non-crystalline HfO2 with 6.7 surface OH groups per square nanometer, reaction [C4H9S]* + InMe3 → Me* + [C4H9S]InMe2 (InMe3 = trimethylindium) at a full inhibitor layer of butanethiol (bound by BuSH + OH* → C4H9S* + H2O; 3.3 per nm²), surface cell area 1.19 nm², p = 10 Pa
functional: transition-state theory on r2SCAN+rVV10
remark: not checked against measurements; from a constrained structure, not a true saddle; one patch of a glass that a learned potential made; the products lie above the transition state; the separated products may be too high; with estimated vibrations
log10(net TOF / s⁻¹) at 150 °C, without competing reactions: -1.6
log10(net TOF / s⁻¹) at 250 °C, without competing reactions: -0.9
log10(net TOF / s⁻¹) at 350 °C, without competing reactions: -1.0